DFT results

Task: estimate the DFT-r2SCAN result for Sc6V24C25 (Cm).
Answer: volume 10 Å³/atom

Task: estimate the DFT-r2SCAN result for LiAlSi2N4 (Pmn21).
Answer: bulk modulus 191 GPa

Q: What does DFT-HSE06 give for LiSr3GaAs2S2 (P2/m)?
A: The theoretical band gap is 1.2 eV.

Q: What does DFT-r2SCAN give for Ni8Cu3Ga4Sn2Ge2 (Pm)?
A: The bulk modulus is 146 GPa.